Simulation summary

[DFT-PBEsol] Re3B4 [No. 194]: ρ_calc = 14.60 g/cm3, E_hull (compound itself excluded from the hull) = 1 meV/atom, electronic DOS g(EF) = 0.27 per eV per atom
[HSEsol] Mg5Cd24SnSe30 [P1]: computed minimum vertical gap between the valence and conduction bands = 1.15 eV, computed energy gap including spin-orbit interaction = 0.93 eV